## gas-phase dissociative electron attachment e⁻ + SiCl3(OtBu) → SiCl2(OtBu)⁻ + Cl
CCSD(T)//ωB97X-D3(BJ) results
remark: not checked against measurements
thermochemical threshold energy at 0 K: 2.37 eV